Simulation summary

## Mg2Hf2SbAs (Cmcm), +1% biaxial strain in the (001) plane, other dimensions held
HSE results
density of states within about 0.4 eV of the Fermi level: 0.364 states/eV per atom
energy relative to the unstrained cell: 2.789 meV/atom
mean in-plane stress, positive in tension: 2.015 GPa

## SnGe₁₁ (C222), -1.5% biaxial strain parallel to (010)
MS-PBEl results
density of states within about 0.4 eV of the Fermi level: 0.030 states/eV per atom

## cadmium zirconate (R3̄), at p = 6 GPa
r²SCAN results
volume: 12.9 Å³ per atom

## Ba2AgAuIn (Pmmn)
GGA-PBEsol results
density of states within about 0.4 eV of the Fermi level: 0.606 states/eV per atom
energy relative to the Pmmm order: -4.236 meV/atom